DFT results

At the DFT-r2SCAN level, Sr2Pt4AuSn3 in P-4m2 shows a Fermi-level density of states of 0.45 per eV per atom. According to DFT-r2SCAN, Hf4SnSiC2 in No. 187 has an interband part of Im ε(ω) at a photon energy of 0.5 eV of 63, an interband part of Im ε(ω) at a photon energy of 0.75 eV of 27, an interband part of Im ε(ω) at a photon energy of 1 eV of 20, an interband part of Im ε(ω) at a photon energy of 1.25 eV of 22, an interband part of Im ε(ω) at a photon energy of 1.5 eV of 21 and an interband part of Im ε(ω) at a photon energy of 2 eV of 16. At the DFT-r2SCAN level, RuZn13 in No. 12 shows an interband part of Im ε(ω) at a photon energy of 0.5 eV of 68, an interband part of Im ε(ω) at a photon energy of 0.75 eV of 43, an interband part of Im ε(ω) at a photon energy of 1 eV of 38, an interband part of Im ε(ω) at a photon energy of 1.25 eV of 34, an interband part of Im ε(ω) at a photon energy of 1.5 eV of 32 and an interband part of Im ε(ω) at a photon energy of 2 eV of 30. At the DFT-r2SCAN level, Ce2CrRhP2O2 in No. 115 shows a magnetisation μ_0M of 0.17 T and a spin polarisation P(E_F) of -46 %. According to DFT-r2SCAN, VAlGe in No. 129 has a volume-normalized absorption cross section of a small nanosphere in water (400–700 nm) of 8.5 μm²/μm³ and a volume-normalized absorption cross section of a small nanosphere in water (700–1350 nm) of 3.5 μm²/μm³. According to r²SCAN+rVV10, AuSb in No. 63 has a density of states at the Fermi level with spin-orbit coupling of 0.40 per eV per atom. At the DFT-r2SCAN level, TiNi6In in No. 123 shows a plasma frequency of 3.03 eV, an rms band velocity at the Fermi level of 2.59 ×10⁵ m/s, a ρλ of 17.9 ×10⁻¹⁶ Ω m², a min. plasma freq. of 2.72 eV, a largest principal plasma frequency of 3.17 eV and a resistivity–mean free path product along the best axis of 17.0 ×10⁻¹⁶ Ω m². At the DFT-r2SCAN level, MgPtPuO6 in P-31c shows an unsigned on-site spin magnetic moment (Pu, w/ SOC) of 1.96 Bohr magnetons. At the DFT-r2SCAN level, LaPtAu in No. 12 (remark: metallic, and in good metals electrons carry most of the heat) shows a bulk modulus divided by modulus of rigidity of 4.82, a speed of longitudinal sound waves of 3.18 km/s, a speed of sound (transverse waves) of 1.28 km/s, a Debye sound velocity v_D of 1.45 km/s, a characteristic Debye temperature Θ of 152 K and a minimal lattice thermal conductivity (k_min) of 0.40 W m-1 K-1. At the r²SCAN+rVV10 level, BiPdCl6 in C2/m shows an EFG V_zz (Bi) of 14.6 ×10²¹ V/m², a η_Q(Bi) of 0.70, an absolute value of eQV_zz/h at the bismuth nucleus of 149 MHz and a highest zero-field quadrupole resonance frequency of the Bi nuclei of 23.8 MHz. At the DFT-r2SCAN level, LiY2OsO6 in No. 14 shows an atomization energy per atom with SOC of 6.19 eV atom⁻¹. At the r²SCAN+rVV10 shifted to the HSE06 gap level, LaYSe3 in No. 62 shows a computed optical absorption onset relative to E_g of 0.79 eV, a direct optical absorption onset E_onset at 10 μm⁻¹ of 2.68 eV, a direct contribution to the absorption coefficient at 589 nm of 1.4 per μm and an ideal solar conversion efficiency of a 0.5 micron thick PV cell without phonon-assisted absorption of 15.6 %. According to r²SCAN+U+rVV10 shifted to the HSE06 gap, Mn2RhO6 in No. 162 has a computed optical absorption onset relative to E_g of 0.12 eV, a direct optical absorption onset E_onset at 10 μm⁻¹ of 1.63 eV, a direct contribution to the absorption coefficient at 589 nm of 2.1 per μm and an ideal solar conversion efficiency of a 0.5 micron thick PV cell without phonon-assisted absorption of 28.5 %. At the r²SCAN+U shifted to the HSE06 gap level, K2CeInCl8 in P2/m shows a n (λ = 589 nm, E at 35° to a) of 1.60, a refractive index n along [010] at λ = 589 nm of 1.65 and a principal index of refraction at λ = 589 nm with vibration direction 37° from c of 1.67. According to DFT-r2SCAN, Ba8Au2Sb in No. 8 has an EFG V_zz (Sb) of 5.48 ×10²¹ V/m², a η_Q(Sb) of 0.02, an absolute value of eQV_zz/h at the antimony nucleus of 71.9 MHz and a highest zero-field quadrupole resonance frequency of the Sb nuclei of 21.6 MHz. According to DFT-r2SCAN, Ta3AlN in No. 63 has a density of states at the Fermi level with spin-orbit coupling of 0.42 per eV per atom and an atomization energy per atom with SOC of 6.88 eV atom⁻¹.